Simulation summary

crystal  system  theory  remark  result
amorphous oxide with a metal composition of In:Ga:Zn = 1:1:4  O atom (bonded to 1 Ga and 2 Zn at 1.83 to 1.93 Å), defect-free, melt-quenched sample 6  LAK on r²SCAN geometries  such values missed their lab check; a learned potential made the glass  quadrupole coupling C_Q of ¹⁷O 3.25 MHz
a-SiO$_{2}$ (4.1 OH/nm²)  band of the bend of OH bonded to Si (the highest in wavenumber of 3 such; one mode per cell) at the reacting site before the step O-H* + SiMe3(NC4H8) → O-SiMe2(NC4H8)* + CH4, cell covering 1.5 square nanometres  rev-vdW-DF2  such values missed their lab check in r2SCAN+rVV10; one small patch, and a learned potential made the glass  harmonic wavenumber 1074 cm-1